DFT results

| Crystal | Symmetry | Case | Method | Remark | Energy of substitution [eV] |
|---|---|---|---|---|---|
| alpha-zinc orthovanadate | - | substitutional P impurity at the Zn site (site 1 of 2), 1 of 6 replaced | GGA-PBEsol | - | 2.68 |
| BaAuSn$_{3}$ | #107 | substitutional Cd impurity at the Au site, 1 of 5 replaced | PET-MAD-S 1.6 (machine-learned potential) | - | 0.79 |
| Hf$_{3}$Ta$_{2}$NbC$_{6}$ | #156 | substitutional Ti impurity at the Hf site (site 2 of 3), 1 of 9 replaced | r2SCAN+SOC | - | 0.33 |
| Y$_{4}$As$_{3}$Te | #47 | substitutional Se impurity at the Te site, 1 of 4 replaced | GGA-PBEsol | - | -1.12 |
| B2 cesium auride | - | substitutional Zn impurity at the Au site, 1 of 16 replaced | r²SCAN | doubtful | 1.49 |
| Li$_{5}$HF$_{4}$ | #166 | substitutional Pd impurity at the Li site (site 2 of 3), 1 of 20 replaced | WC | doubtful: it includes the strain energy of another functional's geometry | 2.71 |
| Ti$_{4}$Mo$_{2}$Si$_{5}$ | #15 | substitutional Sb impurity at the Si site (next to 4 Mo, 3 Si and 3 Ti), 1 of 20 replaced | r²SCAN | - | 1.87 |
| BaGaGe | P63/mmc | Sr substituting for Ba (site 2 of 2), 1 in 12 | GGA-PBEsol | - | 0.07 |